| crystal | system | functional | remark | out-of-plane electric field in the film (negative when opposite to the polarization) [MV/cm] |
|---|---|---|---|---|
| zero-bias MIM junction of FE Hf0.5Zr0.5O2(001) (Pca2_1) with Mo(110) on both sides | 8 cation planes thick, ordered alloy, bcc Mo strained to fit the film, abrupt single-domain model, polarization counted from cubic fluorite, with 1/2 O removed and 1/2 N added for each outermost cation at its top interface, polarized toward the top interface | TASK on r2SCAN+rVV10 geometries | not checked against measurements | -1.6 |